{"formula": "rhombohedral barium bismuth oxide (112̄0)", "case": "12.4 Å film", "xc": "HSE06", "calculated band-gap energy [eV]": 1.8}